Within DFT-PBE, Al2B2PN3 (P3m1) (remark: doubtful: the cell and its end members may not have kept one structure) is found to have a mixing energy relative to AlBN2 and AlBP2 in the P3m1 structure of -17.80 meV atom⁻¹.